{"compound": "NbK7As4", "space_group": "Pmn21, no. 31", "method": "r2SCAN+rVV10", "energy above hull [meV/atom]": 0.0, "cohesive energy [eV/atom]": 2.76, "density [g/cm³]": 2.91}